| compound | system | functional | result |
|---|---|---|---|
| H adatom on Rh(111) precovered with 3.0 I atoms per nm² | periodic surface cell of 1.01 square nanometres | rev-vdW-DF2 | d_min(H–Rh), adsorbate H to surface Rh 1.85 Å |
| atomic H adsorbed on Al/Rh-terminated RhAl(110) | - | rev-vdW-DF2 | d_min(H–Rh), adsorbate H to surface Rh 1.85 Å; d_min(H–Al), adsorbate H to surface Al 2.00 Å |